According to r²SCAN+U, serrabrancaite (MnPO4·H2O) (at 300 K) has a phononic part of the thermal conductivity for heat flow along the crystallographic a axis of 9.4 W m⁻¹ K⁻¹, a lattice contribution to the b-axis thermal conductivity of 9.6 W m⁻¹ K⁻¹ and a κph ∥ c of 6.6 W m⁻¹ K⁻¹. According to r²SCAN+U, CaFeSn(PO4)3 in R3c (at 300 K) has a phononic part of the thermal conductivity for heat flow along the crystallographic a axis of 2.3 W m⁻¹ K⁻¹, a lattice contribution to the b-axis thermal conductivity of 2.3 W m⁻¹ K⁻¹ and a κph ∥ c of 1.9 W m⁻¹ K⁻¹. According to r²SCAN+U, Fe2(HPO3)3 in P6_3/m, #176 (at 600 K) has a phononic part of the thermal conductivity for heat flow along the crystallographic a axis of 1.1 W m⁻¹ K⁻¹, a lattice contribution to the b-axis thermal conductivity of 1.1 W m⁻¹ K⁻¹ and a κph ∥ c of 4.2 W m⁻¹ K⁻¹. According to DFT-r2SCAN, AgZnPO4 in P21/c (at 300 K) has a phonon thermal conductivity (κph) of 0.93 W m⁻¹ K⁻¹, a lattice thermal conductivity without isotope scattering of 0.93 W m⁻¹ K⁻¹, a phonon thermal diffusivity of 0.44 mm²/s and a heat-capacity-weighted relative anharmonic linewidth (% of phonon frequency) of 4.6. According to DFT-r2SCAN, Rb2LiVO4 in Cmc2_1, #36 (at 300 K) has a phononic part of the thermal conductivity for heat flow along the crystallographic a axis of 1.2 W m⁻¹ K⁻¹, a lattice contribution to the b-axis thermal conductivity of 0.72 W m⁻¹ K⁻¹ and a κph ∥ c of 0.97 W m⁻¹ K⁻¹. At the DFT-r2SCAN level, AgRu2(P2O7)2 in P-1, #2 (at 300 K) shows a phononic part of the thermal conductivity for heat flow along the crystallographic a axis of 2.3 W m⁻¹ K⁻¹ and a lattice contribution to the b-axis thermal conductivity of 1.7 W m⁻¹ K⁻¹. At the DFT-r2SCAN level, MgPt3(SO4)6 in R3, #146 (at 300 K) shows a phononic part of the thermal conductivity for heat flow along the crystallographic a axis of 1.3 W m⁻¹ K⁻¹, a lattice contribution to the b-axis thermal conductivity of 1.3 W m⁻¹ K⁻¹ and a κph ∥ c of 1.1 W m⁻¹ K⁻¹. At the DFT-r2SCAN level, RbZn2(HPO4)(PO4) in P-1, #2 (at 300 K) shows a phonon thermal conductivity (κph) of 1.1 W m⁻¹ K⁻¹, a lattice thermal conductivity without isotope scattering of 1.1 W m⁻¹ K⁻¹, a lattice thermal conductivity at a grain size of 100 nm of 0.95 W m⁻¹ K⁻¹, a phonon thermal diffusivity of 0.60 mm²/s and a heat-capacity-weighted relative anharmonic linewidth (% of phonon frequency) of 4.1.